Calculated properties

| compound | system | method | remark | Q$_{Bader}$ of Hf (ground state) [e] | net Bader charge of the core-ionized hafnium atom, core-hole charge included [e] |
|---|---|---|---|---|---|
| hydroxylated (-111) face of monoclinic-phase HfO$_2$ bearing 2.3 terminal and 2.3 bridging OH groups per square nanometer | surface Hf atom (bonded to 6 O, and to Ru of the adsorbate; 1.9 Å below the adsorbate-free surface's top heavy atom) beside the adsorbed product of the step O-H* + Ru(EtCp)2 → O-Ru(EtCp)* + EtCpH, coverage 0.76 per nm² | r2SCAN on r2SCAN+rVV10 geometries | the product may have lower forms | 2.55 | 2.63 |